DFT results

A two-dimensional crystal of Bi2Se2Te (two layers, turned 180°, Se over Te) was studied in r²SCAN+D3(BJ), where its ionization energy equals 5.8 eV. A two-dimensional crystal of Sb2Se2SnTe2 (two layers, parallel, Te over Te) was studied in HSE06@PBE (remark: doubtful: the step to a band edge, which was taken from another method's bands, may not hold here), where its ionization energy equals 4.9 eV.